DFT results

Crystal; Symmetry; Functional; Result
Cu2NiO3; C2/m; r2SCAN+U; bulk elastic modulus 159 GPa
Ba2La4Al3Ti2WO18; P-3; HSE06; E_f -3.19 eV/atom
MoAgSbS; P63mc; r2SCAN+rVV10; theoretical band gap 0.32 eV
ScIn3O6; R3; r2SCAN; E_f -2.31 eV/atom
Sc2VON2; P3m1; derived from VASP (r2SCAN) and from the RPA on formation and cohesion (on r2SCAN's orbitals); formation energy difference (RPA − DFT) 0.16 eV/atom
CuGaMoO5; Pbca; r2SCAN; volume 11.2 Å³/atom
As2Se3(0001) surface; R-3m; r2SCAN+D4; γ_surf 0.14 J/m2
GaVO2; R-3m; r2SCAN; volume 11.2 Å³/atom
In2AlO4; R-3m; r2SCAN; "density 6.31 g/cm3; formation energy ΔEcp relative to the most competing phases 99 meV atom⁻¹; cohesive energy (E_coh) 5.01 eV/atom"
Sc3Ga2; I4/mmm; r2SCAN; theoretical band gap 0.00 eV
Co2Au2Se5; C2/m; r2SCAN+rVV10; "maximum magnetic moment on an individual atom 0.23 μ_B; magnetization 0.02 T; Fermi-level spin polarization magnitude 34 %"
Cu5AgP2; P4mm; r2SCAN+rVV10; "density 7.48 g/cm3; formation energy ΔEcp relative to the most competing phases 16 meV atom⁻¹; cohesive energy (E_coh) 3.94 eV/atom; N(EF) 0.35 per eV per atom"